Simulation summary

When trigonal Ba$_3$Fe$_2$PbS$_9$ [P$\bar{3}$m1, No. 164] is calculated with HSE06, the volume is 24.7 Å³/atom.
We ran rVV10 on trigonal VPtS$_2$Se$_2$ [P3m1, No. 156] and found that its lowest optical phonon at the zone centre (negative if imaginary) is 33.35 cm⁻¹.
We ran PBEsol on orthorhombic KHg$_2$InSe$_4$ [I222, No. 23] and found that its volume is 30.1 Å³/atom.
When Ti3MoGe2 [P-3m1] is calculated with SCAN+rVV10, the density of states within about 0.2 eV of the Fermi level is 0.678 states/eV per atom.